Computed values

Formula; Symmetry; Functional; Result
Cs3CuZn2F9; #12; r2SCAN+U; "electrons per atom (filled shells, F 2p) 5.8; band centre from the valence band top (filled shells, F 2p) -2.33 eV"
Ti4WRu5; P4/mmm; r2SCAN; "electrons per atom (filled shells, Ti 3d) 2.7; band centre from the Fermi level (filled shells, Ti 3d) -2.98 eV; electrons per atom (filled shells, W 5d) 4.8; band centre from the Fermi level (filled shells, W 5d) -3.34 eV; electrons per atom (filled shells, Ru 4d) 7.3; band centre from the Fermi level (filled shells, Ru 4d) -3.33 eV"
ZnNiF4; Cmmm; r2SCAN+U; "electrons per atom (filled shells, Zn 3d) 10; band centre from the valence band top (filled shells, Zn 3d) -3.37 eV; electrons per atom (filled shells, Ni 3d) 8.1; band centre from the valence band top (filled shells, Ni 3d) -1.83 eV; electrons per atom (filled shells, F 2p) 5.8; band centre from the valence band top (filled shells, F 2p) -3.40 eV"
LaSn2Sb; #123; r2SCAN+rVV10; "electrons per atom (filled shells, Sn 5p) 2.4; band centre from the Fermi level (filled shells, Sn 5p) -2.84 eV; electrons per atom (filled shells, Sb 5s) 1.6; band centre from the Fermi level (filled shells, Sb 5s) -9.28 eV; electrons per atom (filled shells, Sb 5p) 3.2; band centre from the Fermi level (filled shells, Sb 5p) -2.83 eV"
BaEuAu2; Pmn21; r2SCAN; "electrons per atom (filled shells, Au 5d) 9.7; band centre from the Fermi level (filled shells, Au 5d) -4.71 eV"
Fe2Pd3Pt3; #47; r2SCAN; "electrons per atom (filled shells, Fe 3d) 6.3; band centre from the Fermi level (filled shells, Fe 3d) -4.18 eV; electrons per atom (filled shells, Pd 4d) 9.3; band centre from the Fermi level (filled shells, Pd 4d) -3.23 eV; electrons per atom (filled shells, Pt 5d) 9.0; band centre from the Fermi level (filled shells, Pt 5d) -3.45 eV"
Ba4SbS2; #63; r2SCAN+rVV10; "electrons per atom (filled shells, S 3p) 5.5; band centre from the Fermi level (filled shells, S 3p) -3.60 eV"
Sn21O6(OH)14Cl16; #155; r2SCAN; "electrons per atom (filled shells, Sn 5s) 1.7; band centre from the valence band top (filled shells, Sn 5s) -3.80 eV; electrons per atom (filled shells, Sn 5p) 1.2; band centre from the valence band top (filled shells, Sn 5p) -2.58 eV; electrons per atom (filled shells, O 2p) 5.0; band centre from the valence band top (filled shells, O 2p) -4.06 eV"